Simulation summary

According to optB86b-vdW on r2SCAN geometries, Y diffusion via vacancies in IrO₂ [No. 136] (Ir-substitutional, in a pair with V_Ir, rich limits at Δμ_i = 0 or zero vacancy formation energy, whichever is reached first, without other compounds) (remark: the same calculation in r2SCAN missed its lab check; a structure wasn't relaxed in its final electronic state; diffusion in real samples may be far faster) has an activation energy of diffusion with equilibrium vacancies, Ir-rich of 7.21 eV and an activation energy of diffusion with equilibrium vacancies, O-rich of 4.37 eV.
According to r²SCAN, Ni migration by the vacancy mechanism in Al [Fm-3m] (on Al's site, paired with a vacancy of Al) (remark: this method missed its lab check on differences between solutes) has a diffusion activation energy at the equilibrium vacancy concentration of 1.75 eV and a Q at fixed vacancy concentration of 1.02 eV.
At the PBEsol on r2SCAN geometries level, Zr diffusion via vacancies in RhSi [No. 62] (substitutional on the Rh site, paired with a Rh vacancy, b < a < c setting, chemical potentials limited by the elemental phases or spontaneous vacancy formation, competing compounds neglected) (remark: the same calculation in r2SCAN missed its lab check; may not be converged with the cell's size; an upper bound; diffusion in real samples may be far faster) shows an activation energy of diffusion with equilibrium vacancies, Rh-rich of 5.16 eV and an activation energy of diffusion with equilibrium vacancies, Si-rich of 3.39 eV.
According to r²SCAN, Co diffusion via vacancies in ScAl [No. 221] (Sc-substitutional, in a pair with V_Sc, rich limits at Δμ_i = 0 or zero vacancy formation energy, whichever is reached first, without other compounds) (remark: this method missed its lab check; the whole cell distorts, so it may depend on the cell's size; may not be converged with the cell's size; diffusion in real samples may be far faster) has an activation energy of diffusion with equilibrium vacancies, Sc-rich of 2.57 eV and an activation energy of diffusion with equilibrium vacancies, Al-rich of 1.58 eV.
According to r²SCAN, Bi diffusion via vacancies in V₂N [No. 162] (at a V lattice site with a paired V vacancy, rich limits bounded by the pure elements or by spontaneously forming vacancies, no competing compounds included) (remark: this method missed its lab check; diffusion in real samples may be far faster) has an activation energy of diffusion with equilibrium vacancies, V-rich of 3.37 eV and an activation energy of diffusion with equilibrium vacancies, N-rich of 1.73 eV.
According to optB86b-vdW on r2SCAN geometries, Pd diffusion via vacancies in AuAl₂ [No. 225] (Al-substitutional, in a pair with V_Al, rich limits at Δμ_i = 0 or zero vacancy formation energy, whichever is reached first, without other compounds) (remark: the same calculation in r2SCAN missed its lab check; diffusion in real samples may be far faster) has an activation energy of diffusion with equilibrium vacancies, Au-rich of 1.85 eV and an activation energy of diffusion with equilibrium vacancies, Al-rich of 2.51 eV.
At the PBEsol on r2SCAN geometries level, Pt diffusion via vacancies in VN [No. 187] (N-substitutional, in a pair with V_N, rich limits at Δμ_i = 0 or zero vacancy formation energy, whichever is reached first, without other compounds) (remark: the same calculation in r2SCAN missed its lab check; may not be converged with the cell's size; an upper bound; diffusion in real samples may be far faster) shows an activation energy of diffusion with equilibrium vacancies, V-rich of 3.58 eV and an activation energy of diffusion with equilibrium vacancies, N-rich of 6.34 eV.
According to optB86b-vdW on r2SCAN geometries, Be migration by the vacancy mechanism in Ta2N [P-31m] (on Ta's site, paired with a vacancy of Ta, rich limits set by the pure elements or spontaneous vacancies, ignoring other compounds) (remark: the same calculation in r2SCAN missed its lab check; diffusion in real samples may be far faster) has an activation energy of diffusion with equilibrium vacancies, Ta-rich of 5.46 eV and an activation energy of diffusion with equilibrium vacancies, N-rich of 3.92 eV.
According to PBEsol on r2SCAN geometries, Be diffusion via vacancies in Nb₂N [No. 162] (Nb-substitutional, in a pair with V_Nb, rich limits at Δμ_i = 0 or zero vacancy formation energy, whichever is reached first, without other compounds) (remark: the same calculation in r2SCAN missed its lab check; diffusion in real samples may be far faster) has an activation energy of diffusion with equilibrium vacancies, Nb-rich of 5.50 eV and an activation energy of diffusion with equilibrium vacancies, N-rich of 3.90 eV.
At the PBEsol on r2SCAN geometries level, Fe diffusion via vacancies in W [No. 223] (W-site substitutional–vacancy pair, vacancy also on the W site) (remark: the same calculation in r2SCAN missed its lab check on differences between solutes) shows a diffusion activation energy at the equilibrium vacancy concentration of 6.56 eV and a Q at fixed vacancy concentration of 2.80 eV.
At the optB86b-vdW on r2SCAN geometries level, Ca migration by the vacancy mechanism in Rh [Fm-3m] (on Rh's site, paired with a vacancy of Rh) (remark: the same calculation in r2SCAN missed its lab check on differences between solutes) shows a diffusion activation energy at the equilibrium vacancy concentration of 3.38 eV and a Q at fixed vacancy concentration of 1.33 eV.
According to r²SCAN, Ir diffusion via vacancies in CuAl₂ [No. 140] (Ir_Al + V_Al start, lowest-energy pair with Ir on the Cu site, rich limits from the elemental phases or spontaneous vacancy formation, competing phases ignored) (remark: this method missed its lab check; a lower, disordered structure isn't counted; diffusion in real samples may be far faster) has an activation energy of diffusion with equilibrium vacancies, Cu-rich of 1.99 eV and an activation energy of diffusion with equilibrium vacancies, Al-rich of 2.24 eV.
According to optB86b-vdW on r2SCAN geometries, Mn diffusion via vacancies in Ni₃Si [No. 221] (Ni-substitutional, in a pair with V_Ni, rich limits at Δμ_i = 0 or zero vacancy formation energy, whichever is reached first, without other compounds) (remark: the same calculation in r2SCAN missed its lab check; an upper bound; diffusion in real samples may be far faster) has an activation energy of diffusion with equilibrium vacancies, Ni-rich of 2.54 eV and an activation energy of diffusion with equilibrium vacancies, Si-rich of 1.93 eV.
At the r²SCAN level, Au migration by the vacancy mechanism in TaN [P-6m2] (on N's site, paired with a vacancy of N, rich limits set by the pure elements or spontaneous vacancies, ignoring other compounds) (remark: this method missed its lab check; may not be converged with the cell's size; diffusion in real samples may be far faster) shows an activation energy of diffusion with equilibrium vacancies, Ta-rich of 5.75 eV and an activation energy of diffusion with equilibrium vacancies, N-rich of 8.40 eV.
At the optB86b-vdW on r2SCAN geometries level, Cu diffusion via vacancies in Au [No. 225] (Au-site substitutional–vacancy pair, vacancy also on the Au site) (remark: the same calculation in r2SCAN missed its lab check on differences between solutes) shows a diffusion activation energy at the equilibrium vacancy concentration of 1.16 eV and a Q at fixed vacancy concentration of 0.55 eV.
According to RPBE on r2SCAN geometries, Ni diffusion via vacancies in TiSi₂ [No. 63] (Si-site substitution plus Si vacancy, a < c < b cell convention, element-rich limits at the elemental phases or spontaneous vacancy onset, ignoring other compounds) (remark: the same calculation in r2SCAN missed its lab check; diffusion in real samples may be far faster) has an activation energy of diffusion with equilibrium vacancies, Ti-rich of 1.47 eV and an activation energy of diffusion with equilibrium vacancies, Si-rich of 2.16 eV.